DFT results

Formula; Space group; Theory; Lowest Drude plasma frequency in any crystal direction [eV]; Maximum plasma frequency over all directions [eV]; v_F (rms) [10⁵ m/s]; ρλ product [10⁻¹⁶ Ω m²]; ρ_0λ along the optimal transport axis [10⁻¹⁶ Ω m²]; Resistivity–mean free path product along the least favorable axis [10⁻¹⁶ Ω m²]
Sc2BC2; I4/mmm; DFT-r2SCAN; 2.94; 5.34; 4.48; 15.6; 10.5; 20.6
CaTc4P2; Cmmm, no. 65; DFT-r2SCAN; 2.28; 4.30; 3.76; 15.4; 10.6; 37.4
Pd2PtTl3; Cmmm, no. 65; DFT-r2SCAN; 2.98; 7.75; 7.20; 14.9; 7.0; 42.3
Li2Sc3O5; C2/m, no. 12; DFT-r2SCAN; 2.23; 4.21; 4.23; 22.8; 13.6; 36.9